DFT results

HfZr (space group P-6m2), (11-20) surface, 6.3 Å film / PW91 (remark: doubtful: it includes the strain energy of another functional's geometry) / surface energy 1.77 J/m^2
Sn2PtS3Se3 (space group Cm), 2D slab, 1 ML / PBE (remark: doubtful) / ionization potential (IP) 5.74 eV
Ga4Se3S (space group P3m1), neutral S monovacancy (VS), 32 atoms per supercell / HSE06@PBE / calculated occupied-unoccupied gap 0.714 eV
(100) MgHg2 surface (space group I4/mmm), 5.9-Å-thick slab / PBEsol / work function 3.96 eV